RuAuBe2 (Fm-3m), (331) surface by r²SCAN+rVV10 -> surface energy per unit area 2.77 J m⁻²
V4SiC3 (P63/mmc), (10-11) surface by DFT (r2SCAN) -> surface energy per unit area 1.99 J m⁻²
(112)-oriented Pd5ZnP surface (P4/mmm) by DFT (r2SCAN) -> surface energy per unit area 1.39 J m⁻²
(010)-oriented Hg2CdTe2Se surface (Imm2) by DFT (r2SCAN) -> surface energy per unit area 0.14 J m⁻²
(110)-oriented V2NiGa surface (Immm) by DFT (r2SCAN) -> surface energy per unit area 2.40 J m⁻²
(210)-oriented Nb5Sb4 surface (I4/m) by r²SCAN+rVV10 (remark: perhaps lowered by a distortion) -> surface energy per unit area 1.22 J m⁻²
AgSnTe2 (P4/mmm), (110) surface by r²SCAN+rVV10 -> surface energy per unit area 0.39 J m⁻²
Hf3GaC (Cmcm), (130) surface by DFT (r2SCAN) -> surface energy per unit area 2.03 J m⁻²
(311)-oriented Sc5As2 surface (C2/c) by DFT (r2SCAN) -> surface energy per unit area 1.18 J m⁻²
(21-30)-oriented La3ZrSb5 surface (P63/mcm) by r²SCAN+rVV10 -> surface energy per unit area 0.87 J m⁻²
(2-1-12)-oriented ZrSn2O6 surface (P-31m) by DFT (r2SCAN) -> surface energy per unit area 1.36 J m⁻²
(10-14)-oriented CsLaTe2 surface (R-3m) by r²SCAN+rVV10 -> surface energy per unit area 0.35 J m⁻²
BaPd2O4 (I41/a), (211) surface by DFT (r2SCAN) -> surface energy per unit area 0.97 J m⁻²
(01-18)-oriented CdAlAsSe surface (R3m) by r²SCAN+rVV10 -> surface energy per unit area 0.71 J m⁻²
(001)-oriented SbP3O9 surface (Cc) by DFT (r2SCAN) (remark: may be polar) -> surface energy per unit area 0.54 J m⁻²
(103)-oriented HgBeTe2 surface (I-42d) by r²SCAN+rVV10 -> surface energy per unit area 0.51 J m⁻²
CaAu2 (Imma), (112) surface by DFT (r2SCAN) -> surface energy per unit area 0.83 J m⁻²
Cu2ZnSiTe4 (I-4), (110) surface by DFT (r2SCAN) -> surface energy per unit area 0.49 J m⁻²
(10-10)-oriented Ta3AlC2 MAX phase surface by DFT (r2SCAN) -> surface energy per unit area 2.28 J m⁻²
(11-26)-oriented CuGeAsTe surface (R3m) by DFT (r2SCAN) -> surface energy per unit area 0.41 J m⁻²
(130)-oriented SrCuScTe3 surface (Cmcm) by DFT (r2SCAN) -> surface energy per unit area 0.38 J m⁻²
(01-14)-oriented Sc3PtCu2 surface (P-3m1) by DFT (r2SCAN) -> surface energy per unit area 1.39 J m⁻²
(110)-oriented Cs2Sb4O11 surface (C2/m) by DFT (r2SCAN) -> surface energy per unit area 0.84 J m⁻²
(110)-oriented Mn3Fe surface (Immm) by DFT (r2SCAN) -> surface energy per unit area 2.14 J m⁻²
(11-24)-oriented PrZnGa surface (P63/mmc) by DFT (r2SCAN) -> surface energy per unit area 1.14 J m⁻²
GdPdSi3 (P2/m), (11-1) surface by r²SCAN+rVV10 -> surface energy per unit area 1.49 J m⁻²
(112)-oriented Cu3AsS4 surface (I-42m) by DFT (r2SCAN) -> surface energy per unit area 0.36 J m⁻²
(011)-oriented DyFe5B2 surface (Immm) by DFT (r2SCAN) -> surface energy per unit area 2.52 J m⁻²
(10-17)-oriented Pb4SnTe5 surface (R-3m) by r²SCAN+rVV10 -> surface energy per unit area 0.38 J m⁻²
(111)-oriented RaAs8 surface (P-1) by DFT (r2SCAN) -> surface energy per unit area 0.45 J m⁻²
(11-20)-oriented ZnAlSbTe surface (R3m) by r²SCAN+rVV10 -> surface energy per unit area 0.60 J m⁻²
(310)-oriented Mg2CdSe3 surface (Cmc21) by DFT (r2SCAN) -> surface energy per unit area 0.44 J m⁻²